DFT results

| compound | space group | case | functional | remark | result |
|---|---|---|---|---|---|
| La2RhAu | Amm2 | - | PET-MAD-S 1.6 (machine-learned potential) | - | bulk elastic modulus 61 GPa |
| CsY2TlTe4 | P-6m2 | - | B3PW91 | - | theoretical direct band gap 3.037 eV |
| ordered In0.5Al0.5P | P3m1 | under uniaxial strain of -0.75% in the [0001] direction | GGA-PBEsol | - | average volume per atom 22.7 Å3/atom |
| SrTiN2 | R-3m | - | PET-OMAD-S (machine-learned potential) | - | lowest Γ-point phonon frequency excluding acoustic modes (imaginary reported as negative) -103.1 cm^-1 |
| Ru3Pt2Ni | P4/mmm | - | HSE | - | average volume per atom 13.4 Å3/atom |
| Cs2MoF5 | P4/mmm | - | r²SCAN | not the ground state | lowest Γ-point phonon frequency excluding acoustic modes (imaginary reported as negative) 46.48 cm^-1 |
| Pt3Au2 | P-3m1 | +1% (11-20) biaxial strain | GGA-PBEsol | without LO-TO splitting | highest-frequency Γ mode without LO–TO splitting 157 cm^-1 |
| L21 Fe2GaV | - | -0.75% (001) biaxial strain | HSE | - | average volume per atom 11.1 Å3/atom |
| Sc4In3N7 | R-3m | - | PET-OMat-S (machine-learned potential) | - | G_H 116.3 GPa; Hill Young's modulus E_H 286.9 GPa; C11 354.0 GPa; C12 100.1 GPa; C13 86.22 GPa; C33 361.2 GPa |
| ordered AgGaS0.5Te1.5 | P3m1 | - | HSE06+D3(BJ) | - | average DOS within approximately ±0.2 eV of the Fermi level 0.537 states/eV per atom |
| Cd3Sc3As3SeS2 | Cm | - | SCAN | - | theoretical direct band gap 2.102 eV |
| ordered In0.4Al0.6N | R-3m | under uniaxial strain of +2% in the [11-20] direction | HSE | - | theoretical electronic band gap 3.36 eV |
| InGa5P4As2 | P3m1 | - | MS0 | - | average volume per atom 22.2 Å3/atom |
| ordered Si0.5Ge1.5C3 | Cm | - | HSE | doubtful: two programs disagree under PBEsol | theoretical electronic band gap 1.26 eV |
| Mg2HgZnTe4 | Pmm2 | +1.6% biaxial strain in the (100) plane, other dimensions held | r²SCAN | doubtful | direction-averaged optical dielectric constant 7.115; orientationally averaged refractive index in the long-wavelength limit 2.667 |
| ZrTiNbN3 | Imm2 | - | HSE | - | average DOS within approximately ±0.2 eV of the Fermi level 0.286 states/eV per atom |
| Zr3Ti6CN2 | C2/m | +1.6% biaxial strain in the (001) plane | GGA-PBEsol | - | average volume per atom 15.3 Å3/atom |
| ordered GeS0.5Te1.5 | Cm | - | HSE06+D3(BJ) | - | theoretical direct band gap 0.641 eV |
| HfZrSe2Te2 | Cm | +3% biaxial strain in the (100) plane, other dimensions held | HSE06+D3(BJ) | - | theoretical direct band gap 0.378 eV; energy difference ΔE with respect to the unstrained lattice 15.78 meV atom⁻¹; mean in-plane normal stress in the tension-positive convention 3.270 GPa |
| zincblende beryllium sulfide | F-43m | +1.5% (110) biaxial strain | GGA-PBEsol | - | energy difference ΔE with respect to the unstrained lattice 3.940 meV atom⁻¹; mean in-plane normal stress in the tension-positive convention 3.189 GPa |
| Pt4TeS3 | Pm | - | r2SCAN+rVV10 | - | lowest Γ-point phonon frequency excluding acoustic modes (imaginary reported as negative) 39.73 cm^-1 |
| GeSi5 | Imm2 | under uniaxial strain of +2% in the [001] direction | GGA-PBEsol | - | lattice parameter a 3.847 Å; length of lattice vector b 11.53 Å; lattice constant c 5.572 Å; density 2.863 g/cc; average nearest-neighbor distance 2.364 Å; shortest Ge–neighbor distance in the first coordination shell 2.397 Å |
| BiN2F5 | Immm | under +2.4% shear between [010] and [100] | LDA | - | theoretical electronic band gap 2.48 eV |
| Na4HgP2 | R-3m | - | r²SCAN | - | E_form -0.47 eV atom⁻¹ |